Calculated properties

Within PBE0-D3(BJ)/SMD//B3LYP-D4, F⁻-induced Si–N bond scission in Si(OH)3-NH2 (a cluster representing silicon nitride) in water (no further explicit waters, etchant at 1 mol/L, associative path) (remark: this method missed its lab check; with so few waters the separated reactants lie too high, so the etchant seems too reactive; ωB97M-V's Si-N barriers are far below those from measured etch rates) is found to have a largest free energy barrier at 25 °C measured from the reactants or any preceding minimum of 60.6 kJ/mol and a decadic logarithm of the Eyring–Polanyi rate per bond in s⁻¹ at 25 °C with etchant at 1 mol dm⁻³ of 2.2.
Ta(NH3)Br3 adsorbed on the nitrogen-terminated (10-11) face of epsilon-phase TaN was studied in rev-vdW-DF2 (remark: some starts fell apart, so it may be short-lived), where its net charge of the adsorbed species by Bader analysis equals -0.14 e, its adsorption-induced work function shift Δφ for a surface area of 1.12 nm² per adsorbate equals -0.95 eV and its top harmonic vibrational frequency of the adsorbed species equals 3435 cm-1.
the reaction Co(iPr-dad)2(g) + Al(CH3CH(CH2)CH3)3(g) → CoAl(s) + 8 CH3CCH(g) + 4 HCN(g) + 23/2 H2(g) (iPr-dad: 1,4-diisopropyl-1,4-diazabutadiene) was studied in r2SCAN+rVV10//rev-vdW-DF2 (remark: this method missed its lab check, putting depositions too far uphill), where its reaction energy without zero-point or thermal corrections equals 29.12 eV, its Gibbs free energy of reaction at 200 °C and 1 bar partial pressure of each gas equals 10.35 eV, its Gibbs free energy of reaction at 300 °C and 1 bar partial pressure of each gas equals 7.16 eV and its Gibbs free energy of reaction at 400 °C and 1 bar partial pressure of each gas equals 3.94 eV.
The reaction [C5H7O2]* + Mo(C6H6)2 → [C5H7O2]Mo(C6H6)* + C6H6 at a full inhibitor layer of acetylacetone (enol) (bound by Hacac + OH* → C5H7O2* + H2O; 3.6 per nm²), less one molecule per cell, on a-Al2O3 (7.2 OH/nm²) (lateral cell area: 1.11 nm²) was studied in optB88-vdW//r2SCAN+rVV10 (remark: not checked against measurements; a lower path may exist; a structure isn't fully relaxed; an unconfirmed saddle; one patch of a glass that a learned potential made; the slab has a lower form), where its apparent barrier (transition state vs. separated reactants) equals 1.45 eV.
Within transition-state theory on rev-vdW-DF2//r2SCAN+rVV10, the reaction N-H* + MoCp2H2 → N-MoH(C5H5)2* + H2 (MoCp2H2 = bis(cyclopentadienyl)dihydridomolybdenum) at a full inhibitor layer of acetylacetone (enol) (bound by Hacac + NH2* → C5H7O2* + NH3; 3.4 per nm²) on amorphous Si3N4 with surface densities of 4.3 NH2 and 4.3 NH per nm² (lateral cell area 1.16 nm², under 10 Pa of gas) (remark: not checked against measurements; from a constrained structure, not a true saddle; its edge-sharing tetrahedra may be unusually reactive; its electronic state is in doubt; one patch of a glass that a learned potential made; the final products' energy is unknown; the slab has a lower form; with estimated vibrations) is found to have a log10 of the net turnover frequency in s⁻¹ at 150 °C, neglecting competing reactions of -72.5, a log10 of the net turnover frequency in s⁻¹ at 250 °C, neglecting competing reactions of -58.9 and a log10 of the net turnover frequency in s⁻¹ at 350 °C, neglecting competing reactions of -49.7.
Within r2SCAN molecular dynamics, one impact of a neutral 25 eV Ar atom on bare monoclinic HfO2(-111) (incident along the normal, aimed at a point 0.1 Å from the middle of the widest gap between the top atoms, on a line that passes 0.30 Å from O 2.0 Å below the top and 1.78 Å from Hf 1.5 Å below the top, slab at 0 K) (remark: one trajectory, not a mean) is found to have a final kinetic energy Ek of the atoms left behind after a 181 fs simulation of 7.72 eV, a ΔPE at the last time step (181 fs) of 8.72 eV and a dissipated energy E_diss from damping that mimics the surrounding solid (end of run, 181 fs) of 1.28 eV.
Within rev-vdW-DF2, the reaction Ru(Me-amd)2* + O* → Ru(Me-amd)* + CH3NC(CH3)(O)NCH3* on Ru(0001) (Me-amd: N,N'-dimethylacetamidinate) (remark: the saddle is only one stage's, and another may be higher; the barrier may be too low, as DFT didn't follow the whole path; DFT didn't follow the whole path) is found to have a stretched Ru-N bond length in the TS geometry (bond breaking) of 2.64 Å, a C···O distance in the TS geometry (bond making) of 1.39 Å, a rigid-slab imaginary frequency at the first-order saddle point, given as a positive number of 116 cm-1, a total net Bader charge of the adsorbed species in the TS geometry of -0.64 e and a ZPE correction to Ea,fwd of -0.02 eV.
A Si atom (bonded to O and 3 C) of intact adsorbed SiMe3(OMe) on clean TiN(100) surface (0.86 nm⁻² coverage) was studied in r2SCAN+rVV10, where its bond distance R(Si–O) equals 1.69 Å, its shortest Si-C bond distance equals 1.86 Å, its maximum bond distance r_max(Si–C) equals 1.87 Å and its height above the topmost non-hydrogen atom of the adsorbate-free surface equals 3.3 Å.